DFT results

formula & symmetry & system & theory & remark & result \\
\hline
FeCo$_{3}$Al$_{2}$ & P4/mmm & - & PBEsol & - & lowest zone-center optical phonon frequency (negative if imaginary) 158.7 cm⁻¹ \\
Ni$_{2}$AgPb & I4/mmm & - & RPA@r2SCAN & doubtful: it includes the strain energy of another functional's geometry & energy relative to the I4/mmm phase -22.24 meV per atom \\
VMo$_{3}$SSe$_{7}$ & Pm & - & r2SCAN+D3(BJ) & - & formation enthalpy -0.8 eV atom⁻¹ \\
Sr$_{4}$MgS$_{5}$ & I4/mmm & - & PBEsol & - & calculated E$_{g}$^dir 2.146 eV \\
Zr$_{2}$Ti$_{2}$MoC$_{4}$ & Cm & ε$_{biax}$ = -3% in the (001) plane & PET-MAD-S 1.6 (machine-learned potential) & - & strain energy 33.32 meV per atom; mean in-plane stress (negative in compression) -15.07 GPa \\
LiRuO$_{3}$ & P2$_{1}$/m & - & PBEsol+DMFT & - & calculated band-gap energy 0.0 eV \\
MoH$_{3}$F$_{3}$ & R3m & at 4 GPa & rev-vdW-DF2 & - & cell volume per atom 8 Å³/atom \\
YCu$_{2}$Sn$_{2}$ & P4/nmm & - & AM05 & - & density of states within about 0.2 eV of the Fermi energy 0.316 states/eV per atom \\
Cd$_{3}$HgS$_{4}$ & R-3m & - & PBEsol & - & cell volume per atom 20 Å³/atom \\
PbH$_{3}$Br & Cmc2$_{1}$ & - & rVV10 & - & lowest zone-center optical phonon frequency (negative if imaginary) 23.55 cm⁻¹ \\
ZrMo3S5Te3 & P3m1 & - & LDA & - & density of states within about 0.4 eV of the Fermi energy 0.301 states/eV per atom; maximum local spin moment 0.001 μ_B \\
ZnSiO3 & Ibam & - & PBEsol & without LO-TO splitting & top zone-centre optical mode 1100 cm⁻¹ \\